According to r2SCAN+rVV10, C12H32CuLi2O18 (P1) has an electron mass (at 4° from [1−10]) of 5.5 m_e and an electron mass (at 13° from [110]) of 50 m_e.
At the r2SCAN meta-GGA level, Rb3NpF6 (rubidium neptunium fluoride) (C2) shows an electron mass (at 2° from the normal to the bc plane) of 0.52 m_e, an electron mass (along b) of 0.57 m_e and an electron mass (at 2° from c) of 0.58 m_e.
At the r2SCAN+rVV10 level, C12H15ClN2O2S (P-1) shows an electron mass (at 7° from a) of 4.5 m_e, an electron mass (at 10° from [01−1]) of 7.2 m_e and an electron mass (at 9° from [1−1−1]) of 19 m_e.
At the r2SCAN meta-GGA level, YCuMo2O8 (yttrium copper molybdenum oxide) (P1) shows an electron mass (at 22° from [011]) of 0.97 m_e, an electron mass (at 16° from c) of 1.5 m_e and an electron mass (at 10° from the normal to the bc plane) of 6.9 m_e.